DFT results

[rev-vdW-DF2] elementary step Al(CH₃CH(CH₂)CH₃)I2* → I* + Al(CH₃CH(CH₂)CH₃)I* on the Al termination of Al₃Ti(110): Al-I distance in the transition state (breaking bond) = 3.26 Å, magnitude of the transition state's imaginary frequency (rigid slab) = 21 cm-1, net Bader charge on the adsorbate in the transition state = -1.14 e, zero-point correction to the forward barrier = 0.00 eV